Calculated properties

Formula & Symmetry & Functional & Result \\
\hline
RbSrTiCl$_{6}$ & No. 9 & r²SCAN+U+rVV10 & valence-band effective DOS at 300 K 2.9e+20 per cm³; energy separation to the next valence band of the same spin 0.00 eV; ΔE to VB top of opposite spin 1.78 eV \\
Mn$_{2}$N & No. 136 & r2SCAN & electronic density of states at the Fermi level N(E$_{F}$) 0.29 per eV per atom \\
Ag2CuPtO4 & P2/m & HSE06 & largest unsigned sphere-projected magnetic moment among copper sites 0.69 μB \\
Y7O6F9 & C2 & r2SCAN & electron effective mass m$_{n}$* (density of states) 1.6 m0; effective density of states in the conduction band at 300 K 5.3e+19 per cm³; E$_{CB2}$ − E$_{CB1}$ 0.00 eV; hole mass 2.2 m0; density of states effective mass of holes 3.6 m0; valence-band effective DOS at 300 K 1.7e+20 per cm³ \\